DFT results

Ti4InAlP2 (No. 187) was studied in MACE-MPA-0 (machine-learned potential) (remark: without LO-TO splitting), where its maximum zone-center phonon frequency (no LO-TO splitting) equals 384 cm^-1.
Within r2SCAN, Ga3AlPAs3 (Cm) (+0.8% biaxial strain in the (010) plane) is found to have a directionally averaged hole effective mass (harmonic mean) of 0.188 m_0, an E_strained − E_unstrained of 1.409 meV/atom and a mean biaxial stress (tension positive) of 1.334 GPa.
LiSrGaP2 (No. 119) (+2% uniaxial strain along [110], other dimensions held) was studied in PBEsol, where its mean nearest-neighbor separation equals 2.612 Å, its smallest first-neighbour distance of strontium equals 3.235 Å and its longest Sr–X distance (X = first-shell neighbor) equals 3.281 Å.
Pt3NiSi4 (No. 11) (+2.4% shear strain between [100] and [010]) was studied in PBEsol, where its mean nearest-neighbor separation equals 2.362 Å, its smallest first-neighbour distance of nickel equals 2.285 Å and its longest Ni–X distance (X = first-shell neighbor) equals 2.490 Å.
Within CHGNet 0.3.0 (machine-learned potential), rocksalt CdO is found to have a Voigt–Reuss–Hill shear modulus of 33.87 GPa, a Hill Young's modulus EH of 91.67 GPa, an elastic stiffness c11 of 146.6 GPa, an elastic stiffness c12 of 82.81 GPa, an elastic stiffness c44 of 35.25 GPa and a Poisson's ratio (Voigt–Reuss–Hill average) of 0.353.
Within RPBE+D3, GaAlNP (Pmc21) (-0.75% biaxial strain in the (001) plane) is found to have an atomic volume of 15.4 Å3/atom.
Within PBEsol, ε-ZrH2 (No. 139) (at 8 GPa) is found to have a ρ0λ along c of 17.89 10⁻¹⁶ Ω m².
Within PET-OMat-S (machine-learned potential), K2TaNbO6 (No. 123) (+2.4% uniaxial strain along [001], other dimensions held) is found to have an E_strained − E_unstrained of 8.366 meV/atom and a uniaxial stress (tension positive) of 8.125 GPa.
Within PBEsol, Hf2Zr5N7 (C2/m) (+2.4% biaxial strain in the (010) plane) is found to have a longest N–X distance (X = first-shell neighbor) of 2.365 Å and a strain perpendicular to the (010) plane of -1.658 %.
Within PET-OMat-S (machine-learned potential), GeC3Si6 (No. 8) (+2% biaxial strain in the (001) plane, other dimensions held) is found to have an E_strained − E_unstrained of 10.02 meV/atom and a mean biaxial stress (tension positive) of 5.344 GPa.
Within PBE, NiPb3P4 (No. 121) is found to have an atomic volume of 26.1 Å3/atom.
MgCdSe2 (R3m) was studied in PBEsol, where its calculated lowest direct band-gap energy E_dir equals 1.396 eV.